Calculated properties

TiSnSSe3, sheet, -2% uniaxial strain along a shortest lattice vector / PBE / uniaxial stress, positive in tension: -0.465 N/m